Calculated properties

formula, system, functional, remark, average bond length of nitrogen bonded to 4 cations within the film [Å], average net Bader charge of nitrogen atoms bonded to 4 cations within the film [e]
unsupported 6-cation-layer Hf₀.₅Zr₀.₅O₂ (100) slab cleaved from the antipolar Pbca phase, "indexed on a 10.0 × 5.2 × 5.1 Å cell, Hf and Zr in alternate planes, with 1 × (3 O replaced by 2 N) on each face per 27 Å² cell", r2SCAN+rVV10, not checked against measurements, 2.08, -1.56